Simulation summary

- adatom-reconstructed clean Si(111)-2×2, reaction GeH4(g) → GeH3* + H* (dissociative adsorption; GeH3 goes to the Si adatom and H to the Si rest atom) at an adatom and the nearest rest atom (bare Si and bare Si), 1.54 nm² slab cell: RPBE//r²SCAN+rVV10 (remark: not checked against measurements) ΔE_ads before reaction (negative if bound) 0.14 eV, energy of the product relative to the separated reactants -1.53 eV